Computed values

LiNi2Al(1 1 0) surface in Fm-3m, No. 225
functional: DFT (r2SCAN)
work function: 4.19 eV

1T-LiTiS2(01-11) surface
functional: DFT (r2SCAN)
work function: 3.71 eV

Co4Pt in I4/m, (121) surface
functional: DFT (r2SCAN)
work function: 5.01 eV

HgZn2(0 0 1) surface in Cmcm, No. 63
functional: r2SCAN+rVV10
work function: 4.17 eV

Ti3Ru2OsP3(1 2 1) surface in Pnma, No. 62
functional: r2SCAN+rVV10
work function: 4.32 eV

BaGe2(01-11) surface in P-3m1, No. 164
functional: DFT (r2SCAN)
work function: 3.36 eV

VW3 in Fm-3m, (110) surface
functional: DFT (r2SCAN)
work function: 4.80 eV

Cu3Si in Pmmn, (010) surface
functional: DFT (r2SCAN)
work function: 4.93 eV